First-principles data

1. fluorosilicate glass (SiOF) with 7% F (modelled as Si36F8O68), reaction Si-O + H2 → Si-H + H-O of one molecule with one Si-O bond, at one 1.62 Å bond picked for a low transition state, with the attacked Si bonded to 1 F and 3 O, and the leaving O to 2 Si at an angle of 122° to the bond, in the product: r2SCAN+rVV10 (remark: the glass is a bond-switching model) partial charge of the attacked silicon from Bader analysis 3.12 e, QTAIM charge of the leaving O atom -1.46 e, q_Bader(attacking H of the molecule) -0.64 e, QTAIM charge of the transferred H atom 0.66 e
2. C diffusion into the stepped Mo(321) surface, 1.8 C atoms/nm², from its most stable site on the surface to that up to 2.15 Å deep: RPBE + harmonic transition-state theory on rescaled rev-vdW-DF2 geometries and vibrations lg(k/s⁻¹) at 200 °C -5.6, lg(k/s⁻¹) at 300 °C -2.4, lg(k/s⁻¹) at 400 °C -0.1